Computed values

We ran r²SCAN on SmPdP [#194] and found that its ω$_p$ is 2.81 eV, its rms Fermi velocity ⟨v_F²⟩^(1/2) is 4.43 ×10⁵ m/s, its ρλ is 32.6 ×10⁻¹⁶ Ω m², its lowest plasma frequency ω$_p$ is 1.70 eV, its Drude plasma energy (maximum over directions) is 3.22 eV and its figure of merit ρλ along the optimal transport axis is 26.2 ×10⁻¹⁶ Ω m².